Q: What does r²SCAN-D4/SMD//B3LYP-D4 give for the aqueous oxidation of the Ge-Si bond of Ge(OH)-Si at a corner of a ten-atom cage cut from silicon and capped with H, as on a (111) face, with Si elsewhere (a cluster model of SiGe) by H2O2 (3 further explicit waters, etchant at 1 mol/L, multistep oxidation) (remark: this method missed its lab check; ωB97M-V's barriers for Ge and SiGe are far above those from measured etch rates)?
A: The overall free-energy barrier ΔG‡ (25 °C, largest climb from the reactants or any earlier minimum) is 74.1 kJ mol⁻¹ and the decadic logarithm of the Eyring–Polanyi rate per bond in s⁻¹ at 25 °C with etchant at 1 mol dm⁻³ is -0.2.

Q: What does r²SCAN-D4/SMD//B3LYP-D4 give for the aqueous cleavage of the Si-O bond of Si(OCH3)2(CH=CH2)-OCH3 by acid hydrolysis with H3O⁺ (3 further explicit waters, etchant at 1 mol/L, an alternative to the lowest path found, associative path) (remark: this method missed its lab check; probably too high, as the hydronium must stay beside the bond)?
A: The overall free-energy barrier ΔG‡ (25 °C, largest climb from the reactants or any earlier minimum) is 78.8 kJ mol⁻¹.

Q: What does LC-ωPBE-D3(BJ)/SMD//B3LYP-D4 give for the aqueous cleavage of the Si-H bond of Si-H on the dimer of a nine-atom cage cut from Si(100) and capped with H (a cluster model of silicon) by OH⁻ with N(CH3)4⁺ (3 further explicit waters, etchant at 1 mol/L, its parts already together, associative path) (remark: this method missed its lab check)?
A: The overall free-energy barrier ΔG‡ (25 °C, largest climb from the reactants or any earlier minimum) is 70.7 kJ mol⁻¹ and the log10 of the Eyring rate constant per bond (s⁻¹) at 25 °C and 1 M preassociated etchant is 0.4.

Q: What does ωB97M-V/C-PCM//B3LYP-D4 give for the aqueous cleavage of the Si-N bond of Si(SiH3)3-NHSiH3 (a cluster model of silicon-rich nitride) by HF2⁻ (3 further explicit waters, etchant at 1 mol/L, associative path) (remark: this method missed its lab check; ωB97M-V's Si-N barriers are far below those from measured etch rates)?
A: The overall free-energy barrier ΔG‡ (25 °C, largest climb from the reactants or any earlier minimum) is 53.2 kJ mol⁻¹ and the decadic logarithm of the Eyring–Polanyi rate per bond in s⁻¹ at 25 °C with etchant at 1 mol dm⁻³ is 3.5.

Task: estimate the LC-ωPBE-D3(BJ)/SMD//B3LYP-D4 result for the aqueous cleavage of the Si-O bond of Si(OSiH3)2(O⁻)-OSiH3 (a cluster model of SiO2 in an alkali) by F⁻ (3 further explicit waters, etchant at 1 mol/L, associative path) (remark: this method missed its lab check; a structure keeps a stray imaginary mode; continuum solvation is poor at so high a charge).
Answer: overall free-energy barrier ΔG‡ (25 °C, largest climb from the reactants or any earlier minimum) 84.8 kJ mol⁻¹ and decadic logarithm of the Eyring–Polanyi rate per bond in s⁻¹ at 25 °C with etchant at 1 mol dm⁻³ -2.1

Q: What does ωB97M-V/C-PCM//B3LYP-D4 give for Si-Si bond cleavage in Si(SiH3)(OH)2-SiH3 (a cluster model of silicon) by HF2⁻ in aqueous solution (no further explicit waters, etchant at 1 mol/L, associative path) (remark: this method missed its lab check; with so few waters the barrier may be far off)?
A: The overall free-energy barrier ΔG‡ (25 °C, largest climb from the reactants or any earlier minimum) is 30.5 kJ mol⁻¹ and the decadic logarithm of the Eyring–Polanyi rate per bond in s⁻¹ at 25 °C with etchant at 1 mol dm⁻³ is 7.4.

Q: What does ωB97M-V/SMD//B3LYP-D4 give for the aqueous cleavage of the Si-O bond of Si(OH)2-O in the ring Si(OH)2O(SiH2O)4 (a cluster model of SiO2) by H3PO4 with H3O⁺ (3 further explicit waters, etchant at 1 mol/L, its parts already together, associative path) (remark: this method missed its lab check)?
A: The overall free-energy barrier ΔG‡ (25 °C, largest climb from the reactants or any earlier minimum) is 64.9 kJ mol⁻¹ and the log10 of the Eyring rate constant per bond (s⁻¹) at 25 °C and 1 M preassociated etchant is 1.4.

Task: estimate the DLPNO-CCSD(T)/CBS//B3LYP-D4 plus ωB97M-V/SMD solvation result for the aqueous cleavage of the Si-Si bond of SiF3-SiH2CH3 (a cluster model of carbon-doped silicon) by water (3 further explicit waters, in pure water, a second alternative to the lowest path found, associative path) (remark: this method missed its lab check; a structure keeps a stray imaginary mode).
Answer: overall free-energy barrier ΔG‡ (25 °C, largest climb from the reactants or any earlier minimum) 155.5 kJ mol⁻¹